Simulation summary

When Al at the coincidence interface of Cu(111) with Al-terminated wurtzite AlN(0001) (substituting on the most open Cu site, one solute atom per 0.72 nm², matched at 13:9 surface cells, rotated by 13.9°, AlN strained by -2.2% and -2.2%) is calculated with r2SCAN (remark: not checked against measurements; an idealized interface, with no sites tried inside the AlN), the segregation energy from a substitutional site in bulk Cu (negative if bound) is 0.12 eV.
We ran r2SCAN on a Ga atom (bonded to 4 O; 3.87 Å from the defect) (the higher in coupling of 2 such) at interstitial H (charge -1; as H on metal; nearest metals Zn at 1.8 Å, In at 1.9 Å, Zn at 2.5 Å, In at 3.4 Å and Zn at 3.5 Å) in amorphous phase of InGaZnO4 (3 K/ps quench) (remark: such values missed their lab check; a learned potential made the glass; usually not the lowest form at this charge; includes a lasting rearrangement of the glass; the sign means little, as η is near 1) and found that its quadrupole coupling C_Q of ⁷¹Ga is -16.6 MHz and its field-gradient asymmetry η is 0.91.
We ran r²SCAN on HSE06 geometries on the point defect Ag(i) in alpha-quartz SiO2 (P3_221) (charge 0, spin 1/2, about C2 symmetry, nucleus: O with 2 Si at 1.60 to 1.63 Å, 3.68 Å from the atom with the most spin, mean of 2 alike) (remark: this charge is never the stable one) and found that its quadrupole coupling eQVzz/h of ¹⁷O is -5.10 MHz and its net spin on the atom (in its Voronoi cell) is 0.010 electrons.
We ran LAK on r²SCAN geometries on a Zn atom (bonded to 4 O; 2.94 Å from the defect) at an O vacancy (charge +2; the missing O was bonded to 4 Zn; nearest metals Zn at 1.9 Å, Zn at 2.0 Å, Zn at 2.1 Å, Zn at 2.5 Å and Zn at 2.9 Å) in amorphous ternary oxide containing indium and zinc in a mole ratio of 1 to 5 (remark: such values missed their lab check; a learned potential made the glass) and found that its quadrupole coupling C_Q of ⁶⁷Zn is 17.7 MHz.
When the reaction H2O* + Cl* → HCl* + OH* on the Al/Ni-terminated NiAl(110) surface is calculated with harmonic transition-state theory on RPBE//rev-vdW-DF2, the log10 of the backward rate constant in s⁻¹ (300 °C, per site at unit coverages) is 11.6.
We ran rev-vdW-DF2//r²SCAN+rVV10 on the etch step H2O2(g) → H2O (near the surface, with no covalent bond to it) + O (on the site's own Ge and its neighbour Si), with the surface's Ge-Si (the named bond) parted (the first reaction of H2O2 near the Ge-Si dimer bond of (*Si)2(*SiH)GeH; Ge in place of the reacting Si atom) on Si(100)-(2×1):H with one H on each dimer atom (1.18 nm² cell) (remark: r2SCAN+rVV10 missed its lab check on barriers; another bond may react more easily) and found that its activation barrier (from the adsorbed state) is 0.56 eV, its transition-state energy (relative to the separated reactants) is 0.35 eV, its reverse barrier is 4.78 eV and its overall barrier (largest rise from any state to a later one) is 0.56 eV.
When a Zn atom (bonded to 4 O; to 3 O without the defect; 2.75 Å from the defect) at an O vacancy (charge +2; the missing O was bonded to 4 Zn; nearest metals Zn at 1.9 Å, Zn at 2.4 Å, Zn at 2.7 Å, Zn at 2.8 Å and Ga at 3.1 Å) in amorphous ternary oxide containing gallium and zinc in a mole ratio of 1 to 5 is calculated with r2SCAN (remark: such values missed their lab check; a learned potential made the glass; includes a lasting rearrangement of the glass), the quadrupole coupling C_Q of ⁶⁷Zn is 35.2 MHz and the field-gradient asymmetry η is 0.60.
When an O vacancy near the interface of amorphous SiO2 on amorphous InGaZnO4 (model 2) (0.5 Å into the amorphous InGaZnO4 from interface 1, total charge +1, reaction: H in the O vacancy → the vacancy + H on a nearby anion) is calculated with HSE06 (remark: one path at one site in one model; not checked against measurements), the forward barrier is 2.17 eV, the reverse barrier is 1.57 eV and the reaction energy (final less initial state) is 0.60 eV.
We ran BEEF-vdW on rescaled rev-vdW-DF2 geometries on substitutional Pd at the Ni site 0.3 Å below the Ni/Si-terminated NiSi(111) surface (axes b < a < c) (remark: the same calculation in rev-vdW-DF2 missed its lab check on pure metals) and found that its substitution energy (Pd taken from solid Pd, Ni returned to ferromagnetic solid Ni) is -0.18 eV and its segregation energy (from the like site 4.0 Å deep, negative if this site is favored) is -0.51 eV.
When the point defect P(Al) in α-Al2O3 (R-3c) (charge +2, no free-carrier scattering, 1e20 defects/cm³) is calculated with PBEsol (partly with r²SCAN force constants) + T-matrix and Boltzmann transport (remark: the same calculation in r2SCAN missed its lab check on dopants that give free carriers), the mean phonon-defect scattering rate from the mass change alone (2 THz) is 0.0018 ns⁻¹, the mean phonon-defect scattering rate from the mass change alone (3 THz) is 0.010 ns⁻¹, the mean phonon-defect scattering rate from the mass change alone (4 THz) is 0.037 ns⁻¹, the mean phonon-defect scattering rate from the mass change alone (6 THz) is 0.35 ns⁻¹, the mean phonon-defect scattering rate from the mass change alone (8 THz) is 2.0 ns⁻¹ and the mean phonon-defect scattering rate from the mass change alone (12 THz) is 2.6 ns⁻¹.
We ran B3LYP-D4/C-PCM on the third transition state in the aqueous cleavage of the Si-Si bond of SiH(SiH3)2-SiH3 (a cluster model of silicon) by OH⁻ (3 further explicit waters, etchant at 1 mol/L, associative path; at this point: H transfer) and found that its Si-Si distance (bond to the leaving group) is 4.017 Å and its magnitude of the imaginary frequency is 800 cm-1.
When the tetragonal P42/nmc phase of ZrO2 with Ge on 3.12% of the cation sublattice and charge-uncompensated vacancies on 1.56% of the O sublattice (stress-free, one quasi-random Zr31GeO63 cell) is calculated with r²SCAN+rVV10, the volume per cation site is 33.53 Å³.
When layered hexagonal GaN alloyed with Er (41.7% of the cation sublattice), flat layers imposed (stress-free, one quasi-random Ga28Er20N48 cell) is calculated with r2SCAN (remark: not checked against measurements), the energy relative to the wurtzite phase is 190.8 meV per formula unit.
We ran r²SCAN+rVV10 on pseudomorphic Os on Pt(111) (1 monolayer) (remark: the slab's magnetism may be an artefact) and found that its work function is 5.71 eV, its shortest distance from the first layer to substrate Pt is 2.65 Å, its Bader charge per atom of the first layer is 0.10 e, its magnitude of the top layer's Hirshfeld spin moment per atom is 0.00 μB and its top layer's d-band centre relative to the Fermi level is -1.67 eV.
We ran r2SCAN on the point defect Cu(i) in alpha-AlF3 and found that its Bader charge of the Cu atom (defect charge +2) is 1.46 e, its Bader charge of the Cu atom (defect charge +1) is 0.82 e, its Bader charge of the Cu atom (defect charge 0) is 0.28 e and its Bader charge of the Cu atom (defect charge -1) is -0.46 e.
When gaseous dmp (name: 3-dimethylaminopropyl radical) is calculated with ωB97M-V//ωB97X-D3(BJ), the adiabatic electron affinity is 0.04 eV.
We ran PBEsol on HSE06 geometries on the point defect Si(N) in beta-Si3N4 (charge +2, spin 1/2, on the N site with 3 Si at a mean 1.73 Å, about C1 symmetry, nucleus: Si with 3 N at 1.68 to 1.70 Å and 1 Si at 2.33 Å, 2.33 Å from the atom with the most spin) and found that its net spin on the atom (in its Voronoi cell) is 0.139 electrons.
When the reaction Ta(NtBu)(NMe2)3 → Ta(NtBu)(NMe2)2* + NMe2* (Ta(NtBu)(NMe2)3 = (tert-butylimido)tris(dimethylamido)tantalum) at a full inhibitor layer of (dimethylamino)trimethylsilane (bound by SiMe3(NMe2) → SiC5H14N* + ½ H2; 1.9 per nm²), less one molecule per cell, on bare Ru(0001) surface (1.57 nm² cell) is calculated with optB88-vdW//r²SCAN+rVV10 (remark: not checked against measurements), the reaction energy (from the separated reactants to the adsorbed products) is -1.80 eV.
We ran r²SCAN+rVV10 on Ta,N-codoped polar orthorhombic ZrO2 (Pca2₁) with Ta on 6.25% of cation sites and N on 3.12% of anion sites (stress-free, one quasi-random Zr30Ta2O62N2 cell, single domain, axis 1 the long one and 3 along the polarization as counted from fluorite) (remark: not checked against measurements) and found that its elastic constant C11 is 373 GPa, its elastic constant C22 is 392 GPa, its elastic constant C33 is 386 GPa, its elastic constant C23 is 129 GPa, its elastic constant C13 is 109 GPa and its elastic constant C12 is 142 GPa.
We ran B3LYP-D4/C-PCM on the second intermediate in the aqueous cleavage of the Si-O bond of Si(OSiH3)(OH)2-OSiH3 (a cluster model of SiO2) by acetic acid (3 further explicit waters, etchant at 1 mol/L, associative path; at this point: adduct) and found that its Si-O distance (bond to the leaving group) is 1.861 Å.
We ran PBEsol on r²SCAN+rVV10 geometries on a freestanding (111)-oriented HfO2 thin film 5 cation layers thick, cut from the ferroelectric orthorhombic Pca2_1 phase (polar axis c, with 1 × (3 O replaced by 2 N) on each face per 45 Å² cell) (remark: not checked against measurements) and found that its energy of the crystal that it was cut from relative to the bulk monoclinic (P21/c) phase is 60.0 meV per cation and its vacuum level at the polarization's positive face minus that at its negative face is -0.69 eV.
When the reaction H2S(g) → SH* + H* (dissociative adsorption) at the two atoms of one dimer (bare As and bare As) on bare c(4×4)β-reconstructed GaAs(001) surface (the dimer is the middle one of its block, 1.28 nm² cell) is calculated with r²SCAN+rVV10 (remark: this method missed its lab check on barriers), the activation barrier (from the adsorbed state) is 1.36 eV, the transition-state energy (relative to the separated reactants) is 1.14 eV, the reverse barrier is 0.30 eV and the overall barrier (largest rise from any state to a later one) is 1.36 eV.
We ran r²SCAN-D4//ωB97X-D3(BJ) on dissociative electron attachment to gas-phase Si2HCl5 yielding SiCl3SiHCl⁻ + Cl (parent molecule: pentachlorodisilane) (remark: not checked against measurements) and found that its thermochemical threshold energy at 0 K is 1.77 eV.
We ran r²SCAN + spin-orbit coupling + Boltzmann transport with a constant mean free path on Li2Ca2Ta3O10 (I4/mmm) (r2SCAN structure) (remark: not checked against measurements) and found that its transverse orbital magnetoresistance Δρ/ρ (averaged over three axes, with field times mean free path at 100 T nm) is 0.59 %, its transverse orbital magnetoresistance Δρ/ρ (averaged over three axes, with field times mean free path at 1000 T nm) is 40 %, its longitudinal orbital magnetoresistance Δρ/ρ (averaged over three axes, with field times mean free path at 100 T nm) is 0.004 % and its longitudinal orbital magnetoresistance Δρ/ρ (averaged over three axes, with field times mean free path at 1000 T nm) is 0.063 %.
We ran PW6B95-D3(BJ)//ωB97X-D3(BJ) on the product complex of the gas-phase ligand exchange SiH(N(CH3)2)3 + Al(CH3)3 → Si(CH3)(N(CH3)2)3 + AlH(CH3)2 (singlet) (remark: not checked against measurements) and found that its enthalpy at 298 K relative to the separated reactants is -98.3 kJ/mol.
We ran r²SCAN+rVV10 on W/1T-TiS2 monolayer with one upper-face S monovacancy (one W atom, no substrate) (at its deepest site) (remark: the spin state depends on the k-mesh) and found that its Hirshfeld moment of W is 0.53 μB and its net spin moment is 0 μB.
When the gas-phase abstraction Co(tmeda)Cl2 + H → Co(CH3N(CH3)CH2CHN(CH3)CH3)Cl2 + H2 (tmeda: tetramethylethylenediamine) is calculated with ωB97X-D3(BJ), the H-H distance (new bond in the second product) is 0.76 Å and the H-H Mayer bond order (new bond in the second product) is 1.00.
We ran r2SCAN on InAs (F-43m) with Cd on 6.25% of the In sites (1.1×10²¹ cm⁻³) (periodic array of neutral dopants, at the undoped r2SCAN+rVV10 lattice, no spin-orbit coupling) (remark: not checked against measurements) and found that its shift of the valence band edge on doping (aligned at the host's cores) is 0.111 eV, its spectral weight kept by the valence band edge is 97 %, its share of the valence band edge on Cd is 3.1 %, its shift of the conduction band edge on doping (aligned at the host's cores) is 0.128 eV, its spectral weight kept by the conduction band edge is 98 % and its share of the conduction band edge on Cd is 2.4 %.
When gaseous ZrCl4(PMe3) (name: tetrachloro(trimethylphosphine)zirconium) is calculated with ωB97M-V//ωB97X-D3(BJ), the root-mean-square radius of the orbital emptied by vertical ionization is 2.4 Å.
We ran r2SCAN on 4H-SiC (P63mc) with Al on 1.56% of the Si sites (7.6×10²⁰ cm⁻³) (periodic array of neutral dopants, site beside 4 C (hexagonal), at the undoped r2SCAN lattice, site symmetry 3m, no spin-orbit coupling) (remark: not checked against measurements; another form is close in energy, and other methods may prefer it) and found that its shift on doping of the lowest level into which the valence band edge splits is -0.351 eV, its spectral weight of the lowest level into which the valence band edge splits is 8 %, its shift on doping of the second-lowest level into which the valence band edge splits is 0.066 eV and its spectral weight of the second-lowest level into which the valence band edge splits is 92 %.
When the gas-phase reaction Ge(vinyl)Cl3 → GeCl3 + vinyl is calculated with a collision-limit estimate on CCSD(T)//PBE0-D3(BJ) (remark: not checked against measurements), the log10 of an upper bound on the high-pressure rate constant in s⁻¹ (200 °C) is -20.8, the log10 of an upper bound on the high-pressure rate constant in s⁻¹ (300 °C) is -13.8 and the log10 of an upper bound on the high-pressure rate constant in s⁻¹ (400 °C) is -8.9.
We ran r²SCAN + Landauer transport on the symmetric tilt grain boundary in hcp Re with tilt axis [1-210] and grain boundary plane (30-31) (remark: this method missed its lab check; may depend on the cell's size; may not be converged) and found that its specific resistance is 1.09 fΩ m², its mean electron reflection probability is 55.2 % and its Landauer conductance per area is 0.5045 ×10¹⁵ S/m².